Simulation summary

With HSE06 (relaxed in HSE06), we obtain for H_i defect in amorphous In-W oxide, cation ratio In:W = 14:1 (mean over sites) (remark: a learned potential made the glass; probably too shallow; leaves out levels buried in the valence band, so may be too shallow) an occupied Kohn–Sham level of H with respect to the conduction-band bottom at charge -1 of -1.95 eV.